Relaxed structures from a DFT study of Ru(CH2CHCHCH2)(PhEt) adsorbed on Ru(0001) precovered with 3.8 NH per nm²

They can include metastable forms and reference structures, such as a clean host or a free molecule. Learned potentials proposed many of the starting structures, and made any amorphous part.

A slab (C12H22N6Ru101), relaxed in rev-vdW-DF2 with the first 50 atoms held:
141
Lattice="13.5531 0 0 -6.7765 11.7373 0 0 0 27.5" pbc="T T F"
Ru 0 1.565 6
Ru 2.711 1.565 6
Ru 5.421 1.565 6
Ru 8.132 1.565 6
Ru 10.842 1.565 6
Ru -1.355 3.912 6
Ru 1.355 3.912 6
Ru 4.066 3.912 6
Ru 6.777 3.912 6
Ru 9.487 3.912 6
Ru -2.711 6.26 6
Ru 0 6.26 6
Ru 2.711 6.26 6
Ru 5.421 6.26 6
Ru 8.132 6.26 6
Ru -4.066 8.607 6
Ru -1.355 8.607 6
Ru 1.355 8.607 6
Ru 4.066 8.607 6
Ru 6.776 8.607 6
Ru -5.421 10.955 6
Ru -2.711 10.955 6
Ru 0 10.955 6
Ru 2.711 10.955 6
Ru 5.421 10.955 6
Ru 1.355 0.782 8.138
Ru 4.066 0.782 8.138
Ru 6.777 0.782 8.138
Ru 9.487 0.782 8.138
Ru 12.198 0.782 8.138
Ru 0 3.13 8.138
Ru 2.711 3.13 8.138
Ru 5.421 3.13 8.138
Ru 8.132 3.13 8.138
Ru 10.843 3.13 8.138
Ru -1.355 5.477 8.138
Ru 1.355 5.477 8.138
Ru 4.066 5.477 8.138
Ru 6.777 5.477 8.138
Ru 9.487 5.477 8.138
Ru -2.711 7.825 8.138
Ru 0 7.825 8.138
Ru 2.711 7.825 8.138
Ru 5.421 7.825 8.138
Ru 8.132 7.825 8.138
Ru -4.066 10.172 8.138
Ru -1.355 10.172 8.138
Ru 1.355 10.172 8.138
Ru 4.066 10.172 8.138
Ru 6.777 10.172 8.138
Ru -1.348 8.608 10.247
Ru -5.418 10.955 10.245
Ru -0.003 1.56 10.267
Ru 2.707 1.571 10.288
Ru 5.423 1.56 10.258
Ru 8.127 1.567 10.284
Ru 10.85 1.573 10.26
Ru -1.355 3.909 10.26
Ru 1.353 3.899 10.27
Ru 4.079 3.909 10.271
Ru 6.767 3.912 10.264
Ru 9.49 3.905 10.284
Ru -2.708 6.261 10.261
Ru -0.002 6.277 10.29
Ru 2.714 6.275 10.257
Ru 5.423 6.252 10.255
Ru 8.133 6.262 10.255
Ru -4.048 8.618 10.296
Ru 1.358 8.601 10.265
Ru 4.066 8.587 10.271
Ru 6.773 8.606 10.273
Ru 0.002 10.945 10.272
Ru -2.707 10.955 10.261
Ru 2.71 10.958 10.277
Ru 5.442 10.969 10.293
Ru 2.701 3.127 12.332
Ru 8.123 3.13 12.335
Ru 1.352 5.457 12.311
Ru 9.501 5.5 12.313
Ru 8.176 7.805 12.318
Ru 4.129 10.156 12.324
Ru 9.421 0.736 12.399
Ru 4.09 0.793 12.357
Ru 6.806 0.756 12.371
Ru -1.359 5.489 12.37
Ru 3.999 5.491 12.376
Ru 6.84 5.482 12.39
Ru -2.75 7.789 12.392
Ru 2.704 7.829 12.373
Ru 5.422 7.812 12.383
Ru 6.717 10.121 12.411
Ru -4.049 10.178 12.369
Ru -1.403 10.223 12.397
Ru 1.379 10.269 12.402
Ru 1.388 0.774 12.476
Ru 12.17 0.758 12.485
Ru 0.045 3.179 12.503
Ru 5.409 3.16 12.476
Ru 10.788 3.171 12.495
Ru -0.011 7.802 12.485
N -1.455 8.634 13.645
N 1.415 8.679 13.637
N -5.417 10.844 13.645
N 10.715 1.522 13.673
N 0.042 1.575 13.69
N -1.365 4.028 13.697
C 5.41 4.147 14.43
Ru 5.449 1.583 14.472
C 4.17 4.948 14.504
C 6.661 4.933 14.52
C 4.2 6.371 14.52
C 5.442 7.133 14.492
C 6.682 6.358 14.559
H 8.135 7.986 14.551
H 10.711 1.52 14.7
H 0.008 1.567 14.717
H -1.356 4.029 14.723
H -1.477 8.649 14.672
H 1.404 8.736 14.663
H -5.446 10.847 14.672
H 3.298 6.896 14.845
H 3.268 4.441 14.863
H 7.548 4.403 14.884
H 8.788 6.393 14.993
H 5.432 8.088 15.031
C 7.907 7.045 15.118
H 5.409 3.325 15.247
H -0.7 10.79 15.306
H -2.791 11.192 15.334
H 0.905 11.676 15.307
H 2.842 0.884 15.462
C -0.171 11.732 15.479
C 3.867 0.518 15.559
C 6.122 0.926 16.44
C 4.719 1.181 16.488
C 7.749 7.432 16.596
H 6.932 8.152 16.743
H 6.801 1.571 17.003
H 8.677 7.887 16.974
H 4.353 2.017 17.092
H 7.53 6.541 17.204
